DFT results

wurtzite gallium nitride, defect pair of a substitutional aluminum impurity at the gallium site and a substitutional manganese impurity at the gallium site, charge -1, spin 5/2, about C1 symmetry, nucleus: Ga with 4 N at 1.90 to 1.96 Å, 3.18 Å from the atom with the most spin | r²SCAN on HSE06 geometries | CQ(⁶⁹Ga) -12.6 MHz | atomic spin population (Voronoi partitioning) 0.011 electrons